Calculated properties

interstitial fluorine in amorphous indium gallium zinc oxide (In:Ga:Zn = 10:1:1), site of a threefold-coordinated fluoride anion at charge -1, F–In distances of 2.19, 2.28 and 2.32 Å, Fermi energy at the conduction band edge, with respect to ½F2 by HSE06 (remark: a learned potential made the glass; not checked against measurements; one site in one model) → formation energy (charge -1) -2.31 eV
CH2CH adsorbed on Ni-terminated δ-Ni2Si(100) (axes b < a < c) by RPBE//rev-vdW-DF2 (remark: the same calculation in rev-vdW-DF2 missed its lab check) → formation energy (against CH4(g) and H2(g)) 2.46 eV
atomic H adsorbed on Mo/N-terminated β-Mo2N(001) by optB88-vdW//rev-vdW-DF2 (remark: the same calculation in rev-vdW-DF2 missed its lab check) → formation energy (against H2(g)) -0.40 eV
H adatom on Cp-covered Mo(110) (1.7 Cp nm⁻²), slab area 1.75 × 10⁻¹⁴ cm² per cell by RPBE//rev-vdW-DF2 (remark: the same calculation in rev-vdW-DF2 missed its lab check on clean surfaces) → formation energy (against H2(g)) -0.47 eV
SiBrI on the Si-terminated (110) surface of Mo3Si by r2SCAN+rVV10//rev-vdW-DF2 (remark: the same calculation in rev-vdW-DF2 missed its lab check; some starts fell apart, so it may be short-lived) → formation energy (against HBr(g), SiH4(g), HI(g) and H2(g)) -2.85 eV
Si-terminated C49-TiSi2(021) slab (cell edges a < c < b) with adsorbed SiH2 by rev-vdW-DF2 (remark: this method missed its lab check) → formation energy (against SiH4(g) and H2(g)) -0.58 eV
self-trapped holes (peroxide, charge state +2) in amorphous In-Zn-O (In:Zn = 5:1), within a few Å of a VBM O site (initial bond lengths: O–Zn 1.87 and 1.88 Å, O–In 2.07 Å), EF = E_CBM, vs. pristine film by HSE06 (remark: a learned potential made the glass; not checked against measurements, and a related check on crystals missed; one site in one model) → formation energy (charge +2) 2.21 eV
one added water molecule (whole or as two hydroxyls) in amorphous In-Ga oxide (In:Ga = 1:2), at a site beside a void where it rests at charge 0 as two hydroxyls, with O bonded to In at 2.20 Å, In at 2.42 Å, In at 2.51 Å, and O bonded to Ga at 1.94 Å, Ga at 2.00 Å, Fermi level at the conduction band minimum, against water vapour by HSE06 (relaxed in HSE06) (remark: a learned potential made the glass; not checked against measurements, and a related check on crystals missed; without dispersion; one site in one model) → formation energy (charge 0) -0.13 eV
COOH adsorbed on Si-terminated hexagonal MoSi2(10-11) by r2SCAN+rVV10//rev-vdW-DF2 (remark: the same calculation in rev-vdW-DF2 missed its lab check; the surface itself rearranges) → formation energy (against H2O(g), CH4(g) and H2(g)) 1.27 eV
Ni(CH3CH(CH3)NC(CH2)NCH(CH3)CH3)(iPr-amd) adsorbed on Si-terminated NiSi2(111), iPr-amd: N,N'-diisopropylacetamidinate by optB88-vdW//rev-vdW-DF2 (remark: the same calculation in rev-vdW-DF2 missed its lab check) → formation energy (against Ni(s), CH4(g), NH3(g) and H2(g)) 11.11 eV
CH3O on the Al-terminated (100) surface of RuAl by optB88-vdW//rev-vdW-DF2 (remark: the same calculation in rev-vdW-DF2 missed its lab check) → formation energy (against CH4(g), H2O(g) and H2(g)) -0.49 eV
Ta(NH)Cl4 adsorbed on N-terminated ε-TaN(10-11) by rev-vdW-DF2 (remark: this method missed its lab check; a bond is so stretched that an adsorbate may be little more than its pieces; some starts fell apart, so it may be short-lived) → formation energy (against Ta(s), HCl(g), NH3(g) and H2(g)) -8.41 eV
hydrogen adatom on the (111) face of rhodium with a pre-existing adlayer of 2.5 2,4-pentanedionate ligands per nm², 1.57 nm² cell, acac: acetylacetonate by r2SCAN+rVV10//rev-vdW-DF2 (remark: the same calculation in rev-vdW-DF2 missed its lab check on clean surfaces; the slab's lower magnetic state isn't used) → formation energy (against H2(g)) -0.37 eV
atomic boron adsorbed on iridium (211) by rev-vdW-DF2 (remark: this method missed its lab check) → formation energy (against BH3(g) and H2(g)) -2.22 eV
an N vacancy near the interface of pseudomorphic Al0.25Ga0.75N on GaN(0001), 6.2 Å into the GaN from interface 2, the N face, (000-1), of GaN against Al0.25Ga0.75N, at a site bonded to 4 Ga, Fermi level at the VBM of GaN, against N2 molecules by r2SCAN (remark: one site in one model; not checked against measurements) → formation energy (charge +3) 2.00 eV, formation energy (charge +2) 1.94 eV, formation energy (charge +1) 1.83 eV, formation energy (charge 0) 4.27 eV, formation energy (charge -1) 6.87 eV
H_i near the a-HfO2/a-Al2O3 interface, on the a-Al2O3 side, 0.3 Å from interface 2, bonds: 1 O at charge +1, 2 Hf at charge -1, Fermi level at the valence band maximum of a-HfO2, chemical potential from H2 molecules by HISS (remark: one site in one model; not checked against measurements) → formation energy (charge 0) 2.52 eV
Ti(CH3CH(CH2)CH3)F3 adsorbed on Al-terminated γ-TiAl(110) by r2SCAN+rVV10//rev-vdW-DF2 (remark: the same calculation in rev-vdW-DF2 missed its lab check; the slab's lower magnetic state isn't used) → formation energy (against Ti(s), CH4(g), HF(g) and H2(g)) -4.48 eV
CH3CH2C(O)CHCCHC adsorbed on the Ru (0001) facet by r2SCAN+rVV10//rev-vdW-DF2 (remark: the same calculation in rev-vdW-DF2 missed its lab check) → formation energy (against CH4(g), H2O(g) and H2(g)) 6.03 eV
CH3CCHC(CH2)O_ad on the mixed Co–Si termination of CoSi(100) already covered by Si adatoms at an areal density of 15.4 nm⁻², slab area 1.17 × 10⁻¹⁴ cm² per cell by r2SCAN+rVV10//rev-vdW-DF2 (remark: the same calculation in rev-vdW-DF2 missed its lab check on clean surfaces; the surface itself rearranges; the slab's lower magnetic state isn't used) → formation energy (against CH4(g), H2O(g) and H2(g)) 4.81 eV, change in adsorption energy from the clean surface (positive if weaker) -0.20 eV
O interstitial in amorphous In-Zn-O (In:Zn = 1:1), Fermi level at the CBM, chemical potential set by ½O2, site forming a peroxide-type O–O dimer in the 0 charge state, one atom with bond lengths of 2.12 Å to Zn and 2.19 Å to In, the other 2.25, 2.34 and 2.55 Å to In by DD-PBE0 (remark: a learned potential made the glass; not checked against measurements, and a related check on crystals missed; a single hole may be bound too weakly; one site in one model; includes a lasting rearrangement of the glass) → formation energy (charge -1) 0.52 eV
CH3N(C)CHCO adsorbed on the Co (0001) facet by r2SCAN+rVV10//rev-vdW-DF2 (remark: the same calculation in rev-vdW-DF2 missed its lab check) → formation energy (against CH4(g), NH3(g), H2O(g) and H2(g)) 5.84 eV
interstitial H in the Si4O5N2/Si(001) interface region, 0.5 Å into the amorphous Si4O5N2 from interface 1, bonded to 1 Si at charge +1, bonded to 1 Si at charge -1, Fermi level at the VBM of Si, against H2 molecules by r2SCAN (remark: one site in one model; includes a wider rearrangement of the stack; not converged with the cell's size; not checked against measurements) → formation energy (charge -1) 0.62 eV
Cl interstitial in amorphous Ga-Zn-O (Ga:Zn = 2:1), position occupied in the -1 charge state by chloride, with bond distances of 2.26 Å (Ga–Cl) and 2.55 Å (Zn–Cl), εF at the CBM, Cl chemical potential taken from ½Cl2 by DD-PBE0 (remark: a learned potential made the glass; not checked against measurements; one site in one model; includes a lasting rearrangement of the glass) → formation energy (charge -1) -0.93 eV
SiH2N(CH3)2 adsorbed on Si-terminated CoSi2(111) by rev-vdW-DF2 (remark: this method missed its lab check) → formation energy (against CH4(g), NH3(g), SiH4(g) and H2(g)) -0.14 eV
one added water molecule (whole or as two hydroxyls) in amorphous In-Ga-Zn oxide (In:Ga:Zn = 4:1:1), at a site beside a void where it rests at charge 0 as two hydroxyls, with O bonded to In at 2.29 Å, In at 2.30 Å, In at 2.36 Å, and O bonded to In at 2.16 Å, In at 2.26 Å, In at 2.29 Å, Fermi level at the conduction band minimum, against water vapour by HISS (remark: a learned potential made the glass; not checked against measurements, and a related check on crystals missed; without dispersion; one site in one model; includes a lasting rearrangement of the glass) → formation energy (charge 0) -1.55 eV
(N2)_i in amorphous In–Ga–Zn–O (In:Ga:Zn = 4:2:3), at a site beside a void where it rests at charge 0 as an N2 molecule, with N bonded to Zn at 2.42 Å, and N bonded to Zn at 2.27 Å, Fermi level at the conduction band minimum, against N2 gas by HISS (remark: a learned potential made the glass; not checked against measurements; without dispersion; one site in one model) → formation energy (charge 0) 1.52 eV
F on O's site in amorphous In-Ga-Zn oxide (In:Ga:Zn = 2:3:1), at an O site originally bonded to Ga at 1.86 Å, Zn at 2.05 Å, In at 2.10 Å, In at 2.30 Å, Fermi level at the conduction band minimum, against ½F2 and ½O2 by HSE06 (relaxed in HSE06) (remark: a learned potential made the glass; not checked against measurements; one site in one model) → formation energy (charge +1) -0.65 eV, formation energy (charge -1) 1.53 eV
Cl interstitial in amorphous In-Zn-O (In:Zn = 1:2), at a site where it rests at charge -1 as a chloride ion, with Cl bonded to Zn at 2.30 Å, Zn at 2.43 Å, Zn at 2.46 Å, In at 2.92 Å, Fermi level at the conduction band minimum, against ½Cl2 by HISS (remark: a learned potential made the glass; not checked against measurements; one site in one model; includes a lasting rearrangement of the glass) → formation energy (charge -1) -1.15 eV
SiH3SiH adsorbed on Ru/Si-terminated CsCl-type RuSi(110) by rev-vdW-DF2 (remark: this method missed its lab check; a bond is so stretched that an adsorbate may be little more than its pieces) → formation energy (against SiH4(g) and H2(g)) -1.94 eV
O-site N dopant in a-In2O3, site: O, original coordination: 3 In (2.04, 2.05, 2.10 Å), Fermi level: CBM, reference states: ½N2 and ½O2 by HISS (remark: a learned potential made the glass; not checked against measurements, and a related check on crystals missed; a single hole may be bound too weakly; one site in one model; may include the glass's own relaxation) → formation energy (charge 0) 4.62 eV
oxygen vacancy (V_O) close to the interface between amorphous Al2O3 and amorphous InGaZn4O7, z = 2.1 Å into a-Al2O3 (z = 0 at interface 2), bonding neighbors: 3 Al, EF = 0 at the a-InGaZn4O7 VBM, O2 molecules as chemical potential reference by r2SCAN (remark: one site in one model; a nearby site is lower; a lower state of another sort isn't counted; a lower structure may be missing; not checked against measurements) → formation energy (charge +2) 2.14 eV
SiF adsorbate on the Ni/Si-terminated NiSi(111) facet by rev-vdW-DF2 (remark: this method missed its lab check) → formation energy (against HF(g), SiH4(g) and H2(g)) -2.05 eV